At the DFT (r2SCAN) level, Mg3MoN4 in Pmn21 (remark: signs depend on the cell's orientation) shows a piezoelectric strain coefficient (d15) of 2.4 pC/N, a piezoelectric strain coefficient (d24) of 4.0 pC/N, a piezoelectric strain coefficient (d31) of 6.2 pC/N, a piezoelectric strain coefficient (d32) of 5.5 pC/N and a piezoelectric strain coefficient (d33) of -15.5 pC/N.